Q: What does r2SCAN+rVV10 give for the reaction Al* + 3 F* + Hhfac(g) → Al vacancy + AlF2(hfac)(g) + HF(g) at a top Al atom (originally bonded to 6 F) on 6-fold site of α-AlF<sub>3</sub>(01-12) (1.92 nm² supercell) (remark: this method missed its lab check on which materials etch)?
A: The ΔE<sub>rxn</sub> per atom removed (overall reaction) is 4.81 eV.

Q: What does r2SCAN+rVV10 give for the reaction Ga* + 3 F* + 2 C2H6(g) → Ga vacancy + GaF(C2H5)2(g) + 2 HF(g) at a top Ga atom (originally bonded to 6 F) on sixfold-coordinated site on GaF<sub>3</sub>(01-12) (2.01 nm² supercell) (remark: this method missed its lab check on which materials etch)?
A: The ΔE<sub>rxn</sub> per atom removed (overall reaction) is 6.42 eV.

Q: What does ωB97M-V//r2SCAN+rVV10 give for the reaction Zr* + 4 F* + Hacnac(g) → Zr vacancy + ZrF3(acnac)(g) + HF(g) (acnac = 4-iminopent-2-en-2-olate) at a top Zr atom (originally bonded to 6 F; already out on the surface, 6.4 Å from its lattice site) on fluorinated monoclinic ZrO2(-111), with 18.0 F per nm² (in a rebuilt form of the surface, 1.33 nm² cell) (remark: r2SCAN+rVV10 missed its lab check on which materials etch; the surface has many rebuilt forms, and lower ones may exist; the surface is metastable, as it has a lower form)?
A: The ΔE<sub>rxn</sub> per atom removed (overall reaction) is 2.34 eV.